Simulation summary

Calculations on Zr2W3Si4 (Pnma) with r2SCAN meta-GGA yield an avg. Bader charge (Zr) of 1.49 e, an avg. Bader charge (W) of 0.10 e and an avg. Bader charge (Si) of -0.82 e. With r2SCAN meta-GGA, we obtain for RbCeO(AsO4) (C2/c) an avg. Bader charge (Rb) of 0.87 e, an avg. Bader charge (Ce) of 2.45 e, an avg. Bader charge (As) of 2.83 e and an avg. Bader charge (O) of -1.23 e. Calculations on cryolite-type sodium hexafluorochromate(III) with r²SCAN+U yield an avg. Bader charge (Na) of 0.91 e, an avg. Bader charge (Cr) of 2.05 e and an avg. Bader charge (F) of -0.79 e. With r2SCAN meta-GGA, we obtain for orthorhombic SnZn<sub>2</sub>AgSr (Imm2) an avg. Bader charge (Sr) of 1.40 e, an avg. Bader charge (Ag) of -0.51 e, an avg. Bader charge (Zn) of -0.17 e and an avg. Bader charge (Sn) of -0.55 e. With r2SCAN meta-GGA, we obtain for Cr2CAs (P63/mmc) an avg. Bader charge (Cr) of 1.17 e, an avg. Bader charge (C) of -1.56 e and an avg. Bader charge (As) of -0.79 e. Calculations on Cs2CaMgBi2 (P-4m2) with r²SCAN+rVV10 yield an avg. Bader charge (Cs) of 0.68 e, an avg. Bader charge (Ca) of 1.35 e, an avg. Bader charge (Mg) of 1.40 e and an avg. Bader charge (Bi) of -2.05 e. Calculations on monoclinic AmK<sub>2</sub>Cl<sub>6</sub> (P2<sub>1</sub>/c) with r²SCAN+rVV10 yield an avg. Bader charge (K) of 0.87 e, an avg. Bader charge (Am) of 2.13 e and an avg. Bader charge (Cl) of -0.64 e. With r2SCAN meta-GGA, we obtain for trigonal Ga<sub>3</sub>Au<sub>2</sub> (P-3m1) an avg. Bader charge (Au) of -0.89 e and an avg. Bader charge (Ga) of 0.59 e. With r²SCAN+rVV10, we obtain for Cd2PdCl6 (C2/c) an avg. Bader charge (Cd) of 1.20 e, an avg. Bader charge (Pd) of 0.70 e and an avg. Bader charge (Cl) of -0.52 e. With r²SCAN+rVV10, we obtain for C26H20N2O8 (P-1) an avg. Bader charge (C) of 0.33 e, an avg. Bader charge (H) of 0.20 e, an avg. Bader charge (O) of -1.24 e and an avg. Bader charge (N) of -1.34 e. Calculations on Na2BiScS4 (P2/m) with r2SCAN meta-GGA yield an avg. Bader charge (Na) of 0.87 e, an avg. Bader charge (Bi) of 1.40 e, an avg. Bader charge (Sc) of 1.90 e and an avg. Bader charge (S) of -1.26 e. With r2SCAN meta-GGA, we obtain for LaMgPt2Al (I-4m2) an avg. Bader charge (La) of 1.65 e, an avg. Bader charge (Mg) of 1.57 e, an avg. Bader charge (Pt) of -2.43 e and an avg. Bader charge (Al) of 1.65 e. Calculations on tetragonal Zn<sub>7</sub>Sr<sub>2</sub>Si (P-4m2) with r2SCAN meta-GGA yield an avg. Bader charge (Sr) of 1.36 e, an avg. Bader charge (Zn) of -0.31 e and an avg. Bader charge (Si) of -0.59 e. With r2SCAN meta-GGA, we obtain for tetragonal AlNi<sub>4</sub>Sc<sub>2</sub>Ge<sub>3</sub> (P-4m2) an avg. Bader charge (Sc) of 1.63 e, an avg. Bader charge (Ni) of -0.85 e, an avg. Bader charge (Al) of 1.80 e and an avg. Bader charge (Ge) of -0.55 e. Calculations on triclinic CuMn<sub>2</sub>V<sub>3</sub>P<sub>6</sub>O<sub>24</sub> (P1) with r²SCAN+U yield an avg. Bader charge (Cu) of 1.40 e, an avg. Bader charge (Mn) of 1.64 e, an avg. Bader charge (V) of 2.32 e, an avg. Bader charge (P) of 3.90 e and an avg. Bader charge (O) of -1.46 e. Calculations on trigonal SrI<sub>2</sub>·6H<sub>2</sub>O (P321) with r²SCAN+rVV10 yield an avg. Bader charge (Sr) of 1.72 e, an avg. Bader charge (O) of -1.25 e, an avg. Bader charge (H) of 0.59 e and an avg. Bader charge (I) of -0.68 e.